{"compound": "CHfNTi", "space_group": "Pmm2", "system": "neutral Ti-on-Hf antisite defect (next to 2 C and 4 N), 32-atom supercell", "method": "HSE12s", "density of states within about 0.4 eV of the Fermi energy [states/eV per atom]": 0.233}
{"compound": "CMo3P", "space_group": "Cmcm", "method": "DFT-PBEsol", "density of states within about 0.4 eV of the Fermi energy [states/eV per atom]": 0.686, "highest phonon frequency at q = 0 for the cell used in the calculation [cm⁻¹]": 700.1}